DFT results

crystal  space group  case  measured  functional  remark  result
tetragonal Ba2MnZn2As2O2  I4/mmm  moments aligned ferromagnetically  -  PBEsol+SOC  -  magnetic moment 0.5 μB per atom
orthorhombic Al5GaP5As  Pmm2  [001]–[010] shear strain: +2.25%  -  GLLB-SC  -  hole mass (harmonic mean over directions) 0.371 m_e
Co4PdMn  Cm  -  -  DFT-PBEsol  doubtful  volume 11 Å³ per atom
monoclinic Mg2Ta2O7  C2/m  -  -  DFT-r2SCAN  -  hole mass (harmonic mean over directions) 1.567 m_e
triclinic C9F5N  P-1  -  -  DFT-r2SCAN  -  calculated smallest direct gap 3.070 eV
orthorhombic CTe2  Pbcn  pressurized to 1 GPa  -  r2SCAN+D3(BJ)  -  volume 31 Å³ per atom
trigonal In7Sn2  P-31m  -  -  MACE-MPA-0 (machine-learned potential)  -  lowest optical phonon at the zone centre (negative if imaginary) 18.44 cm⁻¹
orthorhombic N  Immm  pressurized to 3 GPa  -  TASK  doubtful  hole mass (harmonic mean over directions) 3.516 m_e
Cu13Co2  C2/m  -  -  SOGGA11  -  magnetic moment 0.1 μB per atom
rhombohedral SrVF6  R-3m  -  -  SevenNet-l3i5 (machine-learned potential)  -  elastic constant C11 65.41 GPa; elastic constant C12 65.67 GPa; elastic constant C13 38.82 GPa; elastic constant C33 110.5 GPa; elastic constant C44 3.97 GPa
orthorhombic La4Sc4Ge4CN  Cmmm  +2.4% uniaxial deformation along [100], cell otherwise fixed  -  DFT-r2SCAN  -  calculated band gap 0.0 eV
GaScB2N4  I-4m2  -  -  DFT-r2SCAN  -  electron effective mass 0.34 electron masses
Zn2SiO4  I-42d  -2% uniaxial strain along [001]  unstrained Zn2SiO4 (willemite, R-3): band gap 5.4 eV  HSE06@PBE  -  calculated band gap 4.7 eV
monoclinic La3Rh2ZnGa2  Cm  -  -  DFT-HSE06  doubtful: it includes the strain energy of another functional's geometry  formation energy -0.7 eV per atom
tetragonal Rb2ZnGeSe4  P42/mcm  -  -  PET-OMAD-S (machine-learned potential)  -  bulk modulus 28 GPa
Ag2ZnGeS2Se2  Fmm2  -  -  HISS+SOC  -  calculated band gap 1.5 eV
tetragonal TaIr2Al5  I4/mmm  -  -  AM05  doubtful: it includes the strain energy of another functional's geometry  formation energy -0.6 eV per atom
tetragonal K2NaZnF6  I4/m  -  -  DFT-HSE06  -  calculated band gap 0.0 eV
orthorhombic Ti4Si3O  Cmmm  -  -  MACE-MPA-0 (machine-learned potential)  -  volume 14 Å³ per atom
Cd5BeS3Te3  Cm  -1.2% biaxial strain in the (001) plane  -  r2SCANh  -  calculated band gap 1.7 eV
VPt3  P63/mmc  spins alternating (0001) planes  VPt3 (phase not stated): ordered moment 1 μB (for V, 1.7 K, atomically ordered)  TASK  -  density of states within about 0.2 eV of the Fermi level 1.117 states/eV per atom; largest spin moment on one atom 1.882 μB
trigonal Co3Zn2Sn  P-3m1  -  -  optPBE-vdW  -  density of states within about 0.2 eV of the Fermi level 0.498 states/eV per atom
monoclinic BaClI  C2/m  -  -  rev-vdW-DF2  doubtful  electron effective mass 0.95 electron masses
trigonal LiTlTiF6  P312  +3% biaxial strain parallel to (0001)  -  DD-r2SCANH  -  calculated smallest direct gap 7.473 eV
tetragonal IrAg2Ni  I4/mmm  -  -  OFR2  doubtful: it includes the strain energy of another functional's geometry  formation energy 0.5 eV per atom
tetragonal YZrCo2  P4/mmm  -  -  MS0  doubtful: it includes the strain energy of another functional's geometry  formation energy -0.4 eV per atom
tetragonal Nb3Ru4Ti  I4/mmm  -  -  PET-OMat-S (machine-learned potential)  -  volume 16 Å³ per atom
tetragonal Sr5Ag  P4/mmm  +2% biaxial strain parallel to (100)  -  DFT (LDA)  doubtful  energy relative to the unstrained cell 5.546 meV/atom
In3GaTe2Se2  R3m  -  -  SCAN  -  calculated smallest direct gap 0.304 eV
VOF3  Aem2  -  -  DD-RSH-CAM  -  calculated smallest direct gap 6.740 eV
monoclinic La5Pb2O12  C2/m  -  -  r2SCAN+rVV10  -  volume 16 Å³ per atom
tetragonal Au5Zn3  P4/mmm  +1.5% (001) biaxial strain, out-of-plane dimension fixed  -  DFT (LDA)  -  density of states within about 0.2 eV of the Fermi level 0.236 states/eV per atom